Simulation summary

1. 3C-CSi (space group F-43m), Ag(Si), 3C polytype, charge -2, spin 1/2, about C3v symmetry, nucleus: Ag with 4 C at 2.15 to 2.16 Å, part of the defect, 2.16 Å from the atom with the most spin: PBEsol on HSE06 geometries (remark: a mean over unlike nuclei or directions) site spin magnetisation (Voronoi-cell integration) 0.170 electrons